{"compound": "davemaoite (calcium metasilicate)", "space_group": "Pm-3m, No. 221", "system": "substitutional Pb on the Ca site, 12.5% Pb substitution", "method": "hybrid DFT (HSE06)", "theoretical largest Eg near the Fermi energy [eV]": 5.536, "theoretical energy gap between occupied and unoccupied states [eV]": 5.536}
{"compound": "tetragonal MgHf₂Ir₃", "space_group": "P4/mmm, No. 123", "system": "(110) surface plane, d_slab = 8.9 Å", "method": "DFT (r2SCAN)", "mean nearest-neighbour distance [Å]": 2.691, "z_max − z_min of the slab's atomic positions [Å]": 6.995, "minimum nearest-neighbour distance [Å]": 2.569}
{"compound": "tetragonal Ni₅Ga₄Al", "space_group": "P4/mmm, No. 123", "system": "(110) surface plane, d_slab = 6.1 Å", "method": "DFT (r2SCAN)", "theoretical Eg [eV]": 0.00}
{"compound": "orthorhombic CuSn₂", "space_group": "Pnma, No. 62", "system": "(100) surface plane, d_slab = 8.0 Å", "method": "SG4", "workfunction [eV]": 4.10}